DFT results

* clean GaN(10-10) surface, surface Ga atom (bonded to 3 N, and to C of the adsorbate; 0.1 Å above the adsorbate-free surface's top heavy atom) beside intact adsorbed AlMe3, θ = 1.01 nm⁻²: r2SCAN+rVV10 (remark: partly dissociated, with a bond stretched by over 18%; at best metastable, as a reacted form is lower) length of the shortest gallium–nitrogen bond 1.87 angstrom, longest Ga-N bond distance 2.01 angstrom, surface–adsorbate Ga–C bond length 2.00 angstrom